Calculations on Ti3CN2 (space group C2/c) with DFT-PBE yield a theoretical energy gap of 0.00 eV. Calculations on TlGaSe2 (space group I4/mcm) with LDA (VWN) (remark: doubtful: the gap is so narrow that the bands may be crossed or inverted) yield a theoretical energy gap of 0.08 eV. In experiments on TlGaSe2 (monoclinic, C2/c), the band gap is 1.95 eV (indirect). Calculations on Ca2ZrSnO6 (space group Amm2) (on the lattice of Ca2TiSnO6) with BLYP yield a theoretical energy gap of 2.55 eV. Calculations on ZrSSe (space group P-3m1) with DFT (LDA) yield a theoretical energy gap of 0.29 eV. When ZrSSe (P-3m1) is measured, the band gap is 1.46 eV (single crystal, n-type, approximate). Calculations on thortveitite-type In2Ge2O7 (space group C2/m) (at 15 GPa) with HSE06@PBE yield a theoretical energy gap of 4.21 eV. Experimentally, In2Ge2O7 (C2/m) at ambient pressure has a band gap of 4.43 eV. Calculations on Hf2ZrS6 (space group R-3) (+2.25% biaxial strain in the (0001) plane, other dimensions held) with PBE0@PBE yield a theoretical energy gap of 2.60 eV. With DFT-PBEsol, we obtain for SnTiMoTe6 (space group Cm) a theoretical energy gap of 0.00 eV. Calculations on MnFePt3Ni3 (space group P4mm) with PW91 yield a theoretical energy gap of 0.00 eV.